Simulation summary

Y2HgAl (P4/mmm)
functional: MS1
formation energy from the elements: -0.6 eV per atom

trigonal Al₂Cd₂S₄Se (P3̄m1, #164)
functional: PET-OMat-S+D3(BJ) (machine-learned potential)
formation energy from the elements: -0.8 eV per atom

tetragonal Cl₆IP (P4̄2₁m, #113)
functional: DFT-LDA
remark: doubtful: it includes the strain energy of another functional's geometry
formation energy from the elements: -0.7 eV per atom

cubic Cl₆K₂NaSm (Fm3̄m, #225)
functional: r²SCAN
formation energy from the elements: -2.2 eV per atom

ZrNbMn2 (P4/mmm)
functional: SevenNet-0 (machine-learned potential)
formation energy from the elements: -0.1 eV per atom

tetragonal Ga₄IrRh (P4/mmm, #123)
functional: GGA-PBEsol
formation energy from the elements: -0.4 eV per atom

Cd2HgMg2S4Se (C2), C2 order with 50% unlike pairs
functional: GGA-PBEsol
formation energy from the elements: -0.8 eV per atom

cubic CoO₆PSr₂ (Fm3̄m, #225)
functional: GGA-PBEsol
formation energy from the elements: -2.2 eV per atom